O2* dissociation into 2 O* on the Si-terminated (112) surface of tetragonal WSi2 / harmonic transition-state theory on optB88-vdW//rev-vdW-DF2 (remark: the same calculation in rev-vdW-DF2 missed its lab check on barriers; the surface itself rearranges; it probably has a faster way to split; no saddle, as the path falls straight to the products; a reactant or product has no intact minimum) / log10 kb (s⁻¹ per site, unit coverages) at 300 °C: -20.2